| crystal | symmetry | system | method | remark | result | experiment |
|---|---|---|---|---|---|---|
| triclinic In$_{2}$SnGeTe$_{4}$ | P1 | - | GGA-PBEsol | - | cell volume per atom 28.8 A^3/atom | - |
| cubic ScTiMn$_{4}$ | F$\bar{4}$3m | ++−− spin pattern | WC | doubtful: it includes the strain energy of another functional's geometry | ΔE vs. the calculation with initially parallel spins 6.277 meV per Mn atom | - |
| monoclinic W$_{3}$Mo$_{2}$N$_{5}$ | Cm | +0.5% (001) biaxial strain | rSCAN | - | average DOS within approximately ±0.2 eV of the Fermi level 0.519 states/eV per atom | - |
| chalcopyrite CuGaS$_{2}$ | I$\bar{4}$2d | -2% strain applied along the [110] axis | HSE | - | calculated smallest direct gap 2.246 eV; energy relative to the unstrained structure 2.547 meV atom⁻¹; σ$_{uniaxial}$ (tensile > 0) -2.193 GPa | unstrained CuGaS2 (chalcopyrite, I-42d): band gap = 2.4 eV (direct) |
| hexagonal Sc$_{4}$InSnC$_{2}$ | P$\bar{6}$m2 | at the lattice parameters of Ti$_{4}$InSnC$_{2}$ | HSE | - | calculated electronic band gap 0.00 eV | - |
| cubic Ba$_{3}$WO$_{6}$ | Fm$\bar{3}$m | - | DFT-LDA | - | calculated smallest direct gap 2.661 eV | - |
| tetragonal BaPtIrGe$_{2}$ | I$\bar{4}$m2 | - | r²SCAN | - | E$_{form}$ -0.73 eV atom⁻¹ | - |
| hexagonal LaGa$_{2}$ | P6/mmm | -1% strain applied along the [1$\bar{1}$00] axis | SG4 | - | average DOS within approximately ±0.2 eV of the Fermi level 0.559 states/eV per atom; mean Fermi speed 4.576 10⁵ m/s; energy relative to the unstrained structure 1.201 meV atom⁻¹; σ$_{uniaxial}$ (tensile > 0) -1.560 GPa | - |
| TiWAl10 | P312 | +0.5% biaxial strain in the (0001) plane | PBEsol+DMFT | - | largest paramagnetic-state d-shell local moment at long times 0.407 μ_B; max. d-shell μ$_{inst}$ 1.696 μ_B; quasiparticle mass renormalization 1.171 | - |
| tetragonal CaGa$_{2}$Sb | P4/mmm | - | optPBE-vdW | without LO-TO splitting | highest phonon wavenumber at q = 0 (without LO–TO splitting) 189 cm⁻¹ | - |
| cubic PuRh$_{3}$ | Pm$\bar{3}$m | - | r²SCAN | without LO-TO splitting | highest phonon wavenumber at q = 0 (without LO–TO splitting) 181 cm⁻¹ | - |
| monoclinic C$_{4}$H$_{12}$CuN$_{2}$O$_{4}$ | P2$_{1}$/c | under 1 GPa pressure | DD-r2SCANH | - | calculated electronic band gap 6.92 eV | - |
| rhombohedral Co$_{4}$Ga$_{3}$Ge | R$\bar{3}$m | - | GGA-PBEsol | - | C$_{13}$ 126.2 GPa; C$_{33}$ 331.9 GPa; C$_{44}$ 62.66 GPa; maximum spin magnetic moment on a single atom 0.506 μ_B; VRH Poisson's ratio 0.335; longitudinal sound speed in the polycrystalline material 5.599 km s⁻¹ | - |
| 3R-MoSe$_{2}$ | R3m | +1% strain applied along the [0001] axis | HSE06+D3 | - | cell volume per atom 20.3 A^3/atom | - |
| cubic Rb$_{2}$MnFeC$_{6}$N$_{6}$ | Fm$\bar{3}$m | -0.5% strain applied along the [111] axis | r2SCAN-L | - | magnetic moment 0.06 μB per atom | - |
| trigonal NiPt$_{3}$O$_{8}$ | P$\bar{3}$m1 | +2.25% biaxial strain in (0001), no Poisson relaxation | r2SCAN+rVV10 | - | hole effective mass (harmonic mean over directions) 2.681 m₀; energy relative to the unstrained structure 15.53 meV atom⁻¹; mean biaxial stress (tension positive) 10.08 GPa | - |
| rhombohedral Ta$_{2}$W$_{4}$Mo | R$\bar{3}$m | - | PBEsol+DMFT | - | largest paramagnetic-state d-shell local moment at long times 0.076 μ_B; max. d-shell μ$_{inst}$ 1.706 μ_B; quasiparticle mass renormalization 1.011 | - |
| Pb4MgSeTe4 | I4/mmm | - | SevenNet-l3i5 (machine-learned potential) | - | arithmetic mean of the Voigt and Reuss shear moduli 18.73 GPa; VRH Young's modulus 47.55 GPa; C$_{11}$ 62.55 GPa; C$_{12}$ 37.51 GPa; C$_{13}$ 5.40 GPa; C$_{33}$ 87.97 GPa | - |
| monoclinic Au$_{2}$GaSe$_{3}$ | Cc | - | GGA-PBEsol | - | cell volume per atom 24.3 A^3/atom | - |
| tetragonal MnLi$_{2}$SiTe$_{4}$ | I$\bar{4}$2m | - | GGA-PBEsol | - | bulk modulus B$_{0}$ 31 GPa | - |
| trigonal InGa$_{3}$NAs$_{3}$ | P3m1 | - | PET-OMat-S (machine-learned potential) | - | bulk modulus B$_{0}$ 62 GPa | - |
| Cu2ZnGeTe4 | Ama2 | - | DFT-LDA | doubtful: it includes the strain energy of another functional's geometry | ΔE vs. I$\bar{4}$2m order 2.014 meV atom⁻¹ | - |
| rhombohedral Hf$_{2}$V$_{2}$C$_{3}$N | R$\bar{3}$m | - | PET-MAD-S 1.6 (machine-learned potential) | - | E$_{form}$ -1.08 eV atom⁻¹ | - |
| rhombohedral MgAgCl$_{3}$ | R$\bar{3}$ | - | HSE | - | E$_{form}$ -1.42 eV atom⁻¹ | - |